First-principles data

With r2SCAN meta-GGA, we obtain for the recoil ejection of AlF from the surface of fluorinated α-Al2O3(0001), with 5.1 terminal F and 5.1 bridging F per nm² (kick along the outward normal to the group AlF as a whole, which has 2 Al-O and 1 Al-F bonds to the surface and whose Al lies 1.61 Å below the highest atom, 1.37 nm² cell at 0 K) a mean Bader charge of the O bonded to it (before the kick) of -1.63 e.